{"compound": "neutral P atom interacting with a neutral K atom in vacuum", "system": "lowest-energy electronic solution found, vs. two non-interacting atoms", "method": "scalar-relativistic LDA", "remark": "not checked against measurements", "energy relative to the separated atoms at R = 0.45 Å [eV]": 916.8, "energy relative to the separated atoms at R = 0.5 Å [eV]": 685.1, "energy relative to the separated atoms at R = 0.6 Å [eV]": 413.2, "energy relative to the separated atoms at R = 0.7 Å [eV]": 270.9, "energy relative to the separated atoms at R = 0.8 Å [eV]": 184.9, "energy relative to the separated atoms at R = 0.9 Å [eV]": 124.4}
{"compound": "MgCl2(10-14)", "system": "reaction Mg(NMe3)* + 2 Cl* → Mg vacancy + MgCl2(NMe3)(g) at a top Mg atom (originally bonded to 5 Cl), 1.56 nm² cell", "method": "RPBE//r2SCAN+rVV10", "remark": "not checked against measurements", "energy change on desorption of the etch product [eV]": 1.36}
{"compound": "MgO", "space_group": "Fm-3m", "system": "In on Mg's site, charge +1, no free-carrier scattering, 1e20 defects/cm³", "method": "r2SCAN + T-matrix and Boltzmann transport", "remark": "this method missed its lab check on dopants that give free carriers; the defect's scattering is probably a little low", "lattice thermal conductivity at 300 K with defect scattering from force-constant changes only [W/mK]": 49.7}
{"compound": "gas-phase dissociation Si(NMe2)2(OH) → Si(NMe2)2 + OH", "method": "PBE0-D3(BJ)//ωB97X-D3(BJ)", "remark": "not checked against measurements", "bond dissociation energy at 0 K [eV]": 3.48}
{"compound": "the reaction SiCl4* → SiCl3* + Cl* on Si-terminated CoSi2(111)", "method": "harmonic transition-state theory on optB88-vdW//rev-vdW-DF2", "remark": "the same calculation in rev-vdW-DF2 missed its lab check on barriers", "log10 of the forward rate coefficient in s⁻¹ at 200 °C": 0.4, "log10 of the forward rate coefficient in s⁻¹ at 300 °C": 2.5, "log10 of the forward rate coefficient in s⁻¹ at 400 °C": 3.9, "log₁₀(k_−1/s⁻¹), reverse step, per site with θ = 1 for each reacting adsorbate, T = 300 °C": -3.6, "log10 γ at 300 °C, γ = reaction probability per gas-surface collision": -9.1}
{"compound": "polar Pca2₁ phase of HfO₂ with 6.25 cat.% Pr and compensating vacancies on 1.56% of O sites", "system": "zero stress, single Hf₃₀Pr₂O₆₃ SQS, single domain, axis 1 ∥ long axis, axis 3 ∥ P (fluorite reference)", "method": "DFT-LDA", "remark": "not checked against measurements", "e33 [C m⁻²]": -1.57, "e31 [C m⁻²]": -1.22, "e32 [C m⁻²]": -1.42, "e15 [C m⁻²]": -0.17, "e24 [C m⁻²]": 0.67}
{"compound": "electron-induced dipolar dissociation of gaseous CHBrI₂ into H⁻ and CBrI₂⁺", "method": "r2SCAN-D4//ωB97X-D3(BJ)", "remark": "not checked against measurements", "0 K thermochemical limit for the reaction [eV]": 10.51}
{"compound": "bare Ru(0001) slab", "system": "dicarbonyl(cyclopentadienyl)(ethyl)ruthenium adsorbed on a full inhibitor layer of butanethiol (bound by BuSH → C4H9S* + ½ H2; 5.7 per nm²), lateral cell area: 1.57 nm²", "method": "r2SCAN+rVV10", "remark": "not checked against measurements", "adsorption energy for molecular (undissociated) adsorption, negative if favourable [eV]": -0.41}
{"compound": "H at an interstitial site in low-density amorphous InGaZnO₄, ρ = 5.24 g cm⁻³", "system": "mean over samples", "method": "HSE06 hybrid DFT", "remark": "a learned potential made the glass; the activation energy is too high, to judge by measurements", "minimax barrier for long-range diffusion starting at the lowest-energy site, charge state +1 [eV]": 1.34}
{"compound": "RuCp2 adsorbed on fluorinated anatase TiO2(101), with 5.2 terminal F and 5.2 bridging F per nm²", "system": "non-dissociative adsorption, θ = 0.86 nm⁻²", "method": "r2SCAN+rVV10", "remark": "the gap nearly closes, so it's sensitive to the cell and method", "deformation energy of the substrate [eV]": 0.18, "deformation energy of the adsorbate [eV]": 0.01, "adsorbate-surface interaction energy E_int at the adsorbed geometry [eV]": -1.11, "dispersion component of the adsorption energy from the nonlocal correlation functional [eV]": -0.41}
{"compound": "non-crystalline HfO₂ with 6.7 surface OH groups per square nanometer", "system": "bis(cyclopentadienyl)dimethylhafnium adsorbed on a full inhibitor layer of acetylacetone (enol) (bound by Hacac + OH* → C5H7O2* + H2O; 3.3 per nm²), less one molecule per cell,, in-plane cell area 1.19 nm², pressure of the gas 10 Pa", "method": "transition-state theory on ωB97M-V//r2SCAN+rVV10", "remark": "not checked against measurements; one patch of a glass that a learned potential made; with estimated vibrations", "common logarithm of the fraction of sites occupied by the intact molecule at equilibrium at 250 °C, disregarding reactions": -7.8}
{"compound": "SiCl₄ adsorbate on Rh(211)", "method": "rev-vdW-DF2", "change in zero-point vibrational energy (ZPVE) upon adsorption [eV]": 0.01, "Bader charge on the adsorbate (net) [e]": 0.01, "ΔΦ upon adsorption (1 adsorbate per 1.07 nm²) [eV]": -0.71, "top harmonic vibrational frequency of the adsorbed species [cm⁻¹]": 597}
{"compound": "amorphous In-Ga-Zn-O (In:Ga:Zn = 2:1:1)", "system": "Ga atom (bonded to 5 O; 3.72 Å from the defect) at an O vacancy (charge 0; the missing O was bonded to 2 Ga and 1 Zn; nearest metals Ga at 1.4 Å, Ga at 1.5 Å, Zn at 2.1 Å, Ga at 2.8 Å and Ga at 3.7 Å)", "method": "r2SCAN meta-GGA", "remark": "not checked against measurements; a learned potential made the glass; with the core hole its sign may differ", "Ga 1s XPS binding energy shift (initial-state approximation) referenced to the mean of all Ga sites in the defect-free film [eV]": 0.21, "defect-induced initial-state shift in the Ga 1s binding energy of the same atom [eV]": 0.07}
{"compound": "neutral Ge–O bond hydrolysis in Ge(OH)₃–OGe(OH)₃ (GeO₂ cluster model) in water", "system": "neat H₂O, associative path, 3 added explicit H₂O", "method": "B3LYP-D4/C-PCM", "remark": "this method missed its lab check", "increase in Gibbs energy at 25 °C across the pair of points setting the barrier in ωB97M-V [kJ/mol]": 39.9}
{"compound": "non-crystalline SiO₂ with 4.1 surface OH groups per square nanometer", "system": "tetrakis(dimethylamido)hafnium adsorbed on a full inhibitor layer of trimethoxy(propyl)silane (bound by Si(nPr)(OMe)3 + H* → SiC5H13O2* + CH4O; 2.8 per nm²), lateral cell area: 1.45 nm²", "method": "transition-state theory on HSE06-D3(BJ)//r2SCAN+rVV10", "remark": "not checked against measurements; one patch of a glass that a learned potential made; the slab has a lower form; with estimated vibrations", "log10(k_des/s⁻¹) for molecular desorption at 150 °C": 11.7}
{"compound": "a bilayer of H-MoSTe (Te-Mo-S from the bottom) on WSe2 in AbA BaB stacking", "system": "sites lettered from the bottom, anions in capitals, strained to a common lattice", "method": "HSE06 on r2SCAN+rVV10 geometries", "remark": "not checked against measurements", "computed bandgap energy [eV]": 1.24}
{"compound": "gas-phase reaction GeF4(PH3) → GeF4 + PH3", "method": "PBE0-D3(BJ)", "r(Ge-P), leaving ligand, reactant geometry [angstrom]": 2.717, "total Wiberg-Mayer bond order to the leaving ligand": 0.35, "relaxed force constant of the breaking bond [N/m]": 13, "Σq_Bader over the atoms of the leaving ligand, reactant state [e]": 0.18, "De to unrelaxed fragments [kJ/mol]": 64}
{"compound": "bare (110) face of Mo", "system": "recoil ejection of Mo from the surface, kick along the outward normal to the Mo atom, which has 10 Mo-Mo bonds to the surface and is outermost, 0.84 nm² cell at 0 K", "method": "PBEsol on r2SCAN geometries", "remark": "the same calculation in r2SCAN missed its lab check on differences between elements' cohesive energies", "ΔE for removal of neutral Mo to infinity (all atoms frozen) [eV]": 8.95}
{"compound": "the gas-phase dissociative ionization e⁻ + SiCl2(NMe2) → SiCl2⁺ + NMe2 + 2 e⁻", "method": "r2SCAN-D4//ωB97X-D3(BJ)", "remark": "not checked against measurements", "0 K thermochemical limit for the reaction [eV]": 11.66}
{"compound": "Cl_i defect in amorphous Ga-Zn oxide, cation ratio Ga:Zn = 5:1", "system": "at a site where it rests at charge -1 as a chloride ion, with Cl bonded to Zn at 2.26 Å, Ga at 2.49 Å, Zn at 2.76 Å, Fermi level at the conduction band minimum, against ½Cl2", "method": "HISS", "remark": "a learned potential made the glass; not checked against measurements; one site in one model", "ΔEf (charge -1) [eV]": -1.73}
{"compound": "the aqueous cleavage of the Mo-O bond of MoO2(OH)-OMoO2OH (a cluster model of MoO3) by F⁻", "system": "3 further explicit waters, etchant at 1 mol/L, a path on which the metal first binds the new group", "method": "r2SCAN-D4/SMD//B3LYP-D4", "remark": "this method missed its lab check; includes the metal's uptake of water; the metal may hold too few waters; forms with a further bridge, which can be much lower, were left out", "Gibbs free energy of the reactant complex relative to the separated reactants at 25 °C [kJ/mol]": -47.9, "first transition-state free energy with respect to infinitely separated reactants (molybdenum–fluorine bond formation and hydrogen transfer, 25 °C) [kJ/mol]": -31.4, "Gibbs free energy of the intermediate (bond intact, new non-water ligand on the metal) relative to the separated reactants at 25 °C [kJ/mol]": -44.6, "ΔGPC relative to isolated reactants (T = 25 °C) [kJ/mol]": -36.9}
{"compound": "zinc-blende AlP", "space_group": "F-43m", "system": "Y on Al's site", "method": "r2SCAN meta-GGA", "dNN(Y–P) at q = 0 [angstrom]": 2.61, "distance of the Y atom from the lattice site, charge 0 [angstrom]": 0.17}
{"compound": "CH₃CH₂OH* + F* → CH₃CH₂O* + HF* on Ir(111) predosed to 11.6 F per nm²", "system": "simulation cell of 1.03 nm² in the surface plane", "method": "harmonic transition-state theory on rev-vdW-DF2", "remark": "this method missed its lab check on clean surfaces' barriers; only an estimate, as no saddle converged; may be too fast, as any rise to the separated fragments isn't counted", "200 °C forward rate constant per site at unit coverages, log10(k/s⁻¹)": 10.5, "300 °C forward rate constant per site at unit coverages, log10(k/s⁻¹)": 11.0, "400 °C forward rate constant per site at unit coverages, log10(k/s⁻¹)": 11.3}
{"compound": "gas-phase dissociative ionization e⁻ + AlMe2(NEtMe) → AlMe2⁺ + NEtMe + 2 e⁻", "method": "B2GP-PLYP-D3(BJ)//ωB97X-D3(BJ)", "remark": "not checked against measurements", "0 K thermochemical limit for the reaction [eV]": 10.15}